Calculated properties

compound & case & method & remark & projectile nearest-neighbour distance after 24.1 fs [Å] \\
\hline
amorphous SiO2 with 4.1 Si-CH3 per nm² & one impact of a neutral 25 eV H atom, incident along the normal, on a line that passes 0.98 Å from H 1.2 Å above the top and 1.54 Å from H 1.4 Å above the top, slab at 0 K, depths below the host's highest atom, negative above it & r2SCAN molecular dynamics & one trajectory, not a mean; a learned potential made the glass & 3.16 \\